Simulation summary

Compound & Space group & Case & Functional & Remark & Result \\
\hline
tetragonal Mn2B(101) slab & I4/mcm & film thickness 4.8 Å & BLYP & doubtful & N(E) within ~0.2 eV of E_F 1.329 states/eV per atom \\
CoPdGe2 & P21 & (100) surface, 4.8 Å film & PBEsol & - & N(E) within ~0.2 eV of E_F 0.807 states/eV per atom \\
trigonal ZrSeTe & P3m1 & 2D sheet, thickness 1 layer & PBE+D3(BJ) & - & N(E) within ~0.2 eV of E_F 0.267 states/eV per atom \\
trigonal VS2 & P-3m1 & 2D sheet, 4-layer & r²SCAN+D3(BJ) & - & N(E) within ~0.2 eV of E_F 0.730 states/eV per atom \\
rhombohedral IrPt(11-20) slab & R-3m & film thickness 6.9 Å & PBE & - & N(E) within ~0.2 eV of E_F 1.629 states/eV per atom \\
rhombohedral AlMg(10-10) slab & R-3m & film thickness 5.3 Å & PBE & - & N(E) within ~0.2 eV of E_F 0.434 states/eV per atom \\
monoclinic B2NAs & C2/m & - & PBEsol & - & N(E) within ~0.2 eV of E_F 0.127 states/eV per atom \\
monoclinic WVSi4(110) slab & C2/m & film thickness 8.8 Å & r²SCAN & - & N(E) within ~0.2 eV of E_F 0.529 states/eV per atom \\
orthorhombic Sn4Pd(001) slab & Ccce & film thickness 9.8 Å & PBEsol & - & N(E) within ~0.2 eV of E_F 0.642 states/eV per atom \\
face-centered cubic Co(110) slab & - & film thickness 8.7 Å & LDA & - & N(E) within ~0.2 eV of E_F 1.133 states/eV per atom; spin polarization near the Fermi level -66.86 %; largest atomic spin magnetic moment 1.790 μ_B \\
tetragonal InNi2Sc2 & P4/mbm & - & PBE & doubtful & N(E) within ~0.2 eV of E_F 0.620 states/eV per atom \\
PtCo & - & (11-20)-cut slab, ≈8-Å-thick layer, film plane {110} in the underlying cubic frame, outermost Co exchanged for Fe & PBE & - & N(E) within ~0.2 eV of E_F 1.098 states/eV per atom; spin polarization near the Fermi level -70.52 %; largest atomic spin magnetic moment 3.148 μ_B \\
NiPtGe2 & - & (010)-cut slab, ≈11-Å-thick layer with the outermost Ge substituted by Si, indices in the ordered crystal's lattice basis & PBE & - & N(E) within ~0.2 eV of E_F 0.403 states/eV per atom \\
TaMoS2Se2 & Pm & sheet, 2 layers & rev-vdW-DF2 & - & N(E) within ~0.2 eV of E_F 0.603 states/eV per atom \\
trigonal MoWTaP3(11-20) slab & P3m1 & film thickness 9.7 Å & PBEsol & - & N(E) within ~0.2 eV of E_F 0.674 states/eV per atom \\
orthorhombic ordered Ta0.5Nb0.5As0.5P0.5(100) slab & Imm2 & film thickness 5.0 Å & PBE & - & N(E) within ~0.2 eV of E_F 0.687 states/eV per atom \\
HfCo & - & (110)-cut slab, approx. thickness 9 Å, Sn instead of the outermost Hf & PBEsol & - & N(E) within ~0.2 eV of E_F 0.735 states/eV per atom \\
trigonal HfSTe & P3m1 & 2D sheet, 3-layer & LDA+SOC & - & N(E) within ~0.2 eV of E_F 0.244 states/eV per atom \\
monoclinic Ta3GeSi5 & C2 & - & PBEsol & - & N(E) within ~0.2 eV of E_F 0.344 states/eV per atom \\
Nb4CoSi & P4/mcc & (101) surface, 3.9 Å film & PBEsol & - & N(E) within ~0.2 eV of E_F 1.075 states/eV per atom \\
tetragonal Au2Y3(100) slab & P4/mbm & film thickness 4.0 Å & LDA & - & N(E) within ~0.2 eV of E_F 1.151 states/eV per atom \\
η2-CuAl & C2/m & - & revPBE & - & N(E) within ~0.2 eV of E_F 0.214 states/eV per atom \\
NiCu2Al3 & P-3m1 & (10-10) surface, 10.7 Å film & PBE & - & N(E) within ~0.2 eV of E_F 0.295 states/eV per atom \\
MoPt2-type Pt2V(001) slab & - & film thickness 12.6 Å & rev-vdW-DF2 & - & N(E) within ~0.2 eV of E_F 1.149 states/eV per atom \\
B33 HfNi & Cmcm & (001) surface, 12.0 Å film & LDA & - & N(E) within ~0.2 eV of E_F 0.764 states/eV per atom \\
Ir2P & Fm-3m & (111) surface, 16.1 Å film & RPBE & doubtful & N(E) within ~0.2 eV of E_F 0.325 states/eV per atom \\
hexagonal MoHfN2(11-20) slab & P-6m2 & film thickness 3.6 Å & PW91 & - & N(E) within ~0.2 eV of E_F 0.598 states/eV per atom \\
monoclinic WNbS2Se2 & Cm & 2D sheet, thickness 1 layer & PBEsol & - & N(E) within ~0.2 eV of E_F 0.543 states/eV per atom \\
orthorhombic ordered W0.5Mo0.5GeSi(010) slab & Amm2 & film thickness 9.3 Å & PBE & - & N(E) within ~0.2 eV of E_F 0.506 states/eV per atom \\
Ni & Fm-3m & (111) surface, 12.2 Å film & PBE & - & N(E) within ~0.2 eV of E_F 1.789 states/eV per atom; spin polarization near the Fermi level -80.83 %; largest atomic spin magnetic moment 0.696 μ_B \\
HfN & P63/mmc & (10-10) surface, 5.5 Å film & AM05 & doubtful & N(E) within ~0.2 eV of E_F 0.297 states/eV per atom \\
In2SiS & R3m & - & LDA & - & N(E) within ~0.2 eV of E_F 0.190 states/eV per atom; average band velocity magnitude at E_F 3.715 10⁵ m/s \\